Compound & Space group & System & Method & Remark & Result \\
\hline
Y$_2$InGaSe$_6$ & No. 164 & - & PET-MAD-S 1.6 (machine-learned potential) & - & c$_{11}$ 26.95 GPa; c$_{12}$ 65.33 GPa; c$_{13}$ 39.07 GPa; c$_{33}$ 82.85 GPa; c$_{44}$ 12.96 GPa \\
Hf$_3$Cr$_2$InGa$_5$ & No. 59 & - & PBE & - & largest on-site spin moment 0.250 μB \\
NaLiAl$_2$O$_4$ & No. 7 & - & MACE-MPA-0 (machine-learned potential) & - & formation energy -2.77 eV atom⁻¹ \\
YGaAl$_2$N$_4$ & No. 111 & +5.4% shear strain between [110] and [001] & revPBE & - & effective mass of electrons 0.24 m_e \\
Ge$_3$Si$_2$C & No. 156 & +1% biaxial strain in the (11-20) plane & PBEsol & - & cell length a 3.737 Å; c-axis lattice parameter 9.238 Å; crystallographic density D$_x$ 4.285 g/cm3; average nearest-neighbor distance ⟨d$_{NN}$⟩ 2.171 Å; smallest first-neighbour distance of silicon 1.899 Å; maximum distance from Si to its first-shell neighbors 2.429 Å \\
Fe$_2$OS & No. 166 & - & PBEsol & not the ground state & electronic density of states near the Fermi level (within about 0.2 eV) 1.079 states/eV per atom; mean Fermi speed 2.230 10⁵ m/s; spin polarization near the Fermi level -43.38 %; largest on-site spin moment 2.945 μB \\
SrHfO$_3$ & No. 127 & +1.5% uniaxial strain along [110], other dimensions held & PBEsol & - & strain energy per atom 2.612 meV/atom; uniaxial normal stress (compression negative) 4.429 GPa \\
Cd4ZnTe5 & Cm & - & PBEsol & - & formation energy -0.38 eV atom⁻¹ \\
AlBP$_2$ & No. 115 & - & revPBE & - & mean atomic volume 16.3 A^3/atom \\
AuC12 & - & sheet & rev-vdW-DF2 & - & electronic density of states near the Fermi level (within about 0.2 eV) 0.102 states/eV per atom \\
HfTi$_2$SiO$_8$ & No. 25 & on the lattice of HfTi2GeO8 & PBEsol & - & lowest zone-centre optic mode frequency (negative when imaginary) -102.6 cm⁻¹; average high-frequency dielectric constant 5.245; static refractive index n(0) averaged over directions 2.290 \\
MgCdZnSe$_3$ & No. 156 & - & PBEsol & doubtful & static dielectric constant 9.7 \\
NaYIr5Ag5 & Cmm2 & - & PBEsol & - & cell length a 5.316 Å; lattice constant b 9.350 Å; c-axis lattice parameter 8.837 Å; crystallographic density D$_x$ 12.19 g/cm3; average nearest-neighbor distance ⟨d$_{NN}$⟩ 2.641 Å; smallest first-neighbour distance of sodium 2.792 Å \\
Cd$_2$Zn$_2$STe$_3$ & No. 8 & - & PBE+D3 & - & orientationally averaged effective hole mass (harmonic average) 0.152 m_e \\
Pt5Ni3 & Cmm2 & +2% biaxial strain in the (100) plane & LDA & - & electronic density of states near the Fermi level (within about 0.2 eV) 1.847 states/eV per atom; spin polarization near the Fermi level -44.29 %; largest on-site spin moment 0.754 μB \\
In$_5$ScN$_6$ & No. 25 & - & MACE-MPA-0 (machine-learned potential) & - & lowest zone-centre optic mode frequency (negative when imaginary) 58.69 cm⁻¹ \\